mBEEF gives the neutral H_i defect in K2NbRuO6 in No. 225 (40-atom cell, from the pure elements) (remark: doubtful: it includes the strain energy of another functional's geometry) a defect formation energy of -0.42 eV.
DFT (r2SCAN) gives the neutral Va_Ag defect in Ag3Zn3In in No. 176 (28-atom cell, from the pure elements) a defect formation energy of 0.46 eV.
TPSS predicts that the neutral Va_Sn defect (site 7 of 7) in Sn7Ge9 in No. 156 (48-atom cell, Ge-rich) (remark: doubtful: it includes the strain energy of another functional's geometry) has a defect formation energy of 1.30 eV.
PBEsol+D3(BJ) gives the neutral P_i defect in Ga3P2As in No. 31 (24-atom cell, from the pure elements) (remark: doubtful: it includes the strain energy of another functional's geometry) a defect formation energy of 2.85 eV.
hybrid DFT (HSE06) gives a neutral Ta vacancy in TaRhCoZn in I-4m2 (32-atom cell, from the pure elements) (remark: doubtful: it includes the strain energy of another functional's geometry) a defect formation energy of 3.96 eV.
r²SCAN-L gives a neutral Zn-on-Mo antisite in ZnMoN2 in P63mc (32-atom cell, from the pure elements) (remark: doubtful: it includes the strain energy of another functional's geometry) a defect formation energy of 5.42 eV.
BEEF-vdW predicts that the neutral Te_Ga defect (site 1 of 2) in In4Ga3Te6Se in No. 2 (28-atom cell, from the pure elements) (remark: doubtful: it includes the strain energy of another functional's geometry) has a defect formation energy of 1.03 eV.
mBEEF gives a neutral C interstitial in Ti4ZnN2 in Cmcm (42-atom cell, from the pure elements) (remark: doubtful: it includes the strain energy of another functional's geometry) a defect formation energy of 1.27 eV.
MACE-MPA-0 (machine-learned potential) predicts that the neutral Sn_i defect in CoSn8 in No. 157 (27-atom cell, Co-rich) has a defect formation energy of 0.15 eV.
SOGGA11 predicts that the neutral Va_Ir defect in SrCa2Ir in No. 63 (24-atom cell, from the pure elements) (remark: doubtful: it includes the strain energy of another functional's geometry) has a defect formation energy of 1.07 eV.
DFT (LDA) predicts that the neutral Ni_i defect in TiMoNi4Si9 in No. 8 (45-atom cell, from the pure elements) (remark: doubtful: it includes the strain energy of another functional's geometry) has a defect formation energy of -0.94 eV.
BEEF-vdW predicts that the neutral Va_Nb defect (site 1 of 2) in TaNb4C5 in No. 166 (40-atom cell, from the pure elements) (remark: doubtful: it includes the strain energy of another functional's geometry) has a defect formation energy of 4.37 eV.
optB88-vdW predicts that the neutral Ru_Te defect (3-fold site) in Ru3Te8 in No. 148 (33-atom cell, Ru-rich) (remark: doubtful: it includes the strain energy of another functional's geometry) has a defect formation energy of 2.53 eV.
SCAN+rVV10 gives the neutral Va_Co defect in Fe3Co in No. 139 (32-atom cell, Fe-rich) (remark: doubtful: it includes the strain energy of another functional's geometry) a defect formation energy of 2.45 eV.
r²SCAN+rVV10 gives the neutral Va_Sc defect in ScCuB in No. 63 (30-atom cell, from the pure elements) (remark: doubtful: it includes the strain energy of another functional's geometry) a defect formation energy of 4.48 eV.
DFT (PBEsol) gives the neutral Va_Ga defect (site 3 of 4) in Ga4B3As7 in No. 8 (42-atom cell, from the pure elements) (remark: doubtful) a defect formation energy of 1.79 eV.